r2SCAN+D4 gives the (110) surface of BeCu in Pm-3m (3.8 Å film) (remark: doubtful) a density of states within about 0.2 eV of the Fermi energy of 0.429 states/eV per atom. LDA predicts that a sheet of CaGe2As2 in R-3m (3 layers) has a density of states within about 0.2 eV of the Fermi energy of 0.057 states/eV per atom. rev-vdW-DF2 predicts that the (0 0 1) surface plane of monoclinic Nb2W8Mo in C2/m, No. 12 (13.7 Å thin film) has a density of states within about 0.2 eV of the Fermi energy of 0.748 states/eV per atom. HSE06 gives a (11-20) film of RuCo2PtAl4 (around 8 Å thick, {110} surface in the parent cubic setting) (remark: doubtful) a density of states within about 0.2 eV of the Fermi energy of 0.300 states/eV per atom. PBEsol gives the (110) surface of Y2AuZn in Fm-3m (7.5 Å film) a density of states within about 0.2 eV of the Fermi energy of 0.916 states/eV per atom. PBEsol gives the (110) surface of Ti3Ir in Fm-3m (4.4 Å film) a density of states within about 0.2 eV of the Fermi energy of 2.007 states/eV per atom. PBEsol gives a (100) film of Mg2LaZn2 (~9 Å thick, indexed on the ordered crystal's axes) a density of states within about 0.2 eV of the Fermi energy of 0.829 states/eV per atom. PBEsol predicts that Pt8Ge in I4/mmm has a density of states within about 0.2 eV of the Fermi energy of 1.016 states/eV per atom, a Voigt–Reuss–Hill shear modulus of 55.95 GPa, a Young's modulus (Voigt–Reuss–Hill average) of 156.9 GPa, an elastic stiffness c11 of 378.9 GPa, an elastic stiffness c12 of 191.6 GPa and an elastic stiffness c13 of 238.2 GPa. PBEsol predicts that the (1 0 0) surface plane of tetragonal IrPtNi2Al4 in I4mm, No. 107 (4.1 Å thin film) has a density of states within about 0.2 eV of the Fermi energy of 0.633 states/eV per atom. PBEsol gives the (1 1 0) surface plane of Heusler VRu2Ga (8.4 Å thin film) a density of states within about 0.2 eV of the Fermi energy of 0.679 states/eV per atom. HISS+SOC gives the (11-20) surface plane of trigonal InSnSb in P3m1, No. 156 (8.6 Å thin film) (remark: doubtful) a density of states within about 0.2 eV of the Fermi energy of 0.207 states/eV per atom. r2SCAN predicts that the (1 0 0) surface plane of tetragonal SrAg2Al2 in I4/mmm, No. 139 (6.5 Å thin film) has a density of states within about 0.2 eV of the Fermi energy of 0.439 states/eV per atom. r2SCAN gives the (1 0 0) surface plane of monoclinic NbW4Mo in C2/m, No. 12 (3.9 Å thin film) a density of states within about 0.2 eV of the Fermi energy of 0.877 states/eV per atom. r2SCAN+rVV10 predicts that orthorhombic CoGa2Al6 in Immm, No. 71 has a density of states within about 0.2 eV of the Fermi energy of 0.222 states/eV per atom. r2SCAN gives the (11-20) surface of BaSrIrGa in R3m (8.7 Å film) a density of states within about 0.2 eV of the Fermi energy of 0.702 states/eV per atom. LDA predicts that the (0 0 1) surface plane of cubic Al (aluminum) in P4132, No. 213 (6.9 Å thin film) has a density of states within about 0.2 eV of the Fermi energy of 0.482 states/eV per atom.